Compound, Symmetry, Case, Functional, Remark, Result, experiment
tetragonal Ti₂VCN₂, #107, "neutral vanadium vacancy, calculated in a cell of 30 atoms", vdW-DF-cx, -, electronic DOS in a window of about ±0.4 eV centered on the Fermi energy 0.342 states/eV per atom, -
(010) orthorhombic MgTe₂ surface, #58, 10.6 Å thick, HISS+SOC, -, electron affinity χ 3.74 eV, -
GaN, -, "Be substitutional on Ga, substitution level 1/18", hybrid DFT (HSE06), -, calculated largest gap near E_F 3.306 eV; calculated energy of the lowest unoccupied state relative to the highest occupied state 0.000 eV, "undoped GaN (2H, P63mc): band gap 3.39 eV (direct)"
(010) monoclinic Au₃GaSn surface, #11, 4.2 Å thick, hybrid DFT (HSE06), -, calculated electronic band gap 0.00 eV, -
monoclinic ordered NbTe₁.₅Se₁.₅, #6, -, HSE06+D3(BJ), -, calculated electronic band gap 0.00 eV, -
orthorhombic ZrTi₂VN₄, #22, "neutral vanadium antisite on the Ti site (site 2 of 2), vs. pure elements, 32 atoms/cell", DFT (r2SCAN), doubtful: it includes the strain energy of another functional's geometry, formation energy 1.55 eV, -
cubic Ti₆Al₂C, #225, -, PBEsol+DMFT, -, largest long-lived d-shell local moment in the paramagnetic state 0.266 Bohr magnetons; max. d-shell μ_inst 1.635 Bohr magnetons; quasi-particle mass in units of the bare band mass 1.222, -
Cd5S3Te2, Imm2, "(100) surface, 6.5 Å film", HISS, doubtful: it includes the strain energy of another functional's geometry, surface energy γ 0.36 J/m², -
Rb5CoTeO2, P4/mmm, "Ca substituting for Rb (10-fold site), 1 in 20", hybrid DFT (HSE06), -, substitution energy E_sub 0.04 eV, -
tetragonal Zr₂PdAu₃, #99, "neutral B interstitial, vs. pure elements, 24 atoms/cell", DFT (r2SCAN), -, formation energy 0.68 eV, -
Ti2MnIn, P4/mmm, "(110) surface, 8.5 Å film", DFT (r2SCAN), -, surface energy γ 1.82 J/m², -
orthorhombic Gd₃InO₆, #36, "Sn substitutional on In, substitution level 1/4", DFT-PBEsol, -, calculated largest gap near E_F 1.355 eV; calculated energy of the lowest unoccupied state relative to the highest occupied state 0.000 eV, -
(001) tetragonal Sc₅Sb₄S surface, #139, 14.2 Å thick, DFT (r2SCAN), -, electronic DOS in a window of about ±0.2 eV centered on the Fermi energy 0.243 states/eV per atom, -
orthorhombic In₂AlSb₃, #59, -, r²SCAN-L, -, electronic DOS in a window of about ±0.4 eV centered on the Fermi energy 0.320 states/eV per atom, -
PtPdSe4, C2/m, -, OFR2, -, calculated electronic band gap 0.00 eV, -
(110) tetragonal Hf₄CuZn surface, #123, 8.9 Å thick, TM, -, electronic DOS in a window of about ±0.2 eV centered on the Fermi energy 1.060 states/eV per atom, -
tetragonal ordered Hf₀.₅Zr₀.₅GeAs, #99, "neutral Xe interstitial, vs. pure elements, 24 atoms/cell", SCAN+rVV10, doubtful: it includes the strain energy of another functional's geometry, formation energy 7.87 eV, -
(112̄0) rhombohedral LuBiO₂ surface, #166, 6.8 Å thick, hybrid DFT (HSE06), doubtful, ionisation energy 2.86 eV, -
(110) tetragonal HfTiTaPd surface, #99, 11.4 Å thick, WC, -, calculated electronic band gap 0.00 eV, -
(112̄0) rhombohedral CaZnSbH surface, #166, 4.3 Å thick, hybrid DFT (HSE06), -, calculated electronic band gap 2.47 eV, -
InGa2Te3, Cm, "sheet, 2 layers", r²SCAN+D3(BJ), -, hole effective mass (harmonic mean over directions) 0.705 m_e, -
monoclinic Sr₂LaSbO₆, #14, "neutral Sr vacancy, calculated in a cell of 40 atoms", hybrid DFT (HSE06), -, calculated largest gap near E_F 4.800 eV; calculated energy of the lowest unoccupied state relative to the highest occupied state 0.272 eV; cell spin magnetic moment 2 Bohr magnetons; largest atomic spin magnetic moment 0.520 Bohr magnetons, -
(110) tetragonal NbCo₄Al₅ surface, #123, 4.0 Å thick, DFT (r2SCAN), -, work function Φ 4.63 eV, -
monoclinic ordered Mg₀.₂₅Cd₀.₇₅S₀.₂₅Se₀.₇₅, #8, "Be substitutional on Mg, substitution level 1/4", DFT (r2SCAN), -, calculated largest gap near E_F 1.554 eV; calculated energy of the lowest unoccupied state relative to the highest occupied state 1.554 eV, -
trigonal LiBaAlF₆, #149, "neutral Ne interstitial, calculated in a cell of 27 atoms", hybrid DFT (HSE06), -, calculated largest gap near E_F 9.395 eV; calculated energy of the lowest unoccupied state relative to the highest occupied state 9.395 eV, -
BaV2F6, P-31m, "neutral V vacancy, 27-atom cell, from the pure elements", DFT (r2SCAN), not the ground state, formation energy 0.90 eV, -
(110) monoclinic Mn₂Ta₂O₇ surface, #12, 10.5 Å thick, MVS, not the ground state, largest atomic spin magnetic moment 4.552 Bohr magnetons, -
monoclinic ordered Sb₂S₁.₅Se₀.₅Te, #8, "Sn substitutional on Sb (next to 6 Te), substitution level 1/12", rVV10, -, substitution energy E_sub -0.14 eV, -
grattarolaite (Fe3PO7), R3m, "neutral P-on-Fe antisite, 33-atom cell", WC, not the ground state, calculated energy of the lowest unoccupied state relative to the highest occupied state 0.000 eV, -
monoclinic AlNbO4, C2/m, "Ta substituting for Al, 1 in 6", DFT (r2SCAN), -, cell spin magnetic moment 2 Bohr magnetons, -
rhombohedral TiSiC₂, #160, "Hf substitutional on Ti (site 2 of 2), substitution level 1/8", hybrid DFT (HSE06), -, calculated largest gap near E_F 1.730 eV; calculated energy of the lowest unoccupied state relative to the highest occupied state 1.730 eV, -
(001) tetragonal Ta₄NbC₄ surface, #87, 4.4 Å thick, DFT (r2SCAN), -, surface energy γ 2.11 J/m², -